Calculated properties

Formula  Space group  System  Method  DOS within ~0.2 eV of E_F [states/eV per atom]
ZrZn2Ge2 (001) surface  #63  film 9.5 angstroms in thickness  DFT (r2SCAN)  0.441